Calculated properties

| Crystal | Symmetry | Case | Method | DOS within ~0.2 eV of EF [states/eV per atom] |
|---|---|---|---|---|
| Zr₂TiSi₂ (100) surface | P4/mbm | 10.2 Å thin film | HSE06 | 0.702 |